Calculated properties

Within r²SCAN+rVV10, 2H-MoSe2 (P63/mmc) with Zr on 4.17% of the Mo sites (6.7×10²⁰ cm⁻³) (bulk layered crystal, periodic array of neutral dopants, at the undoped r2SCAN+rVV10 lattice, site symmetry -6m2) (remark: not checked against measurements) is found to have an avg. NN bond length at the Zr atom of 2.632 angstrom, a magnitude of the Zr off-centring from the lattice site of 0.00 angstrom and an average first-nearest-neighbor (1NN) distance at the host site prior to substitution of 2.530 angstrom.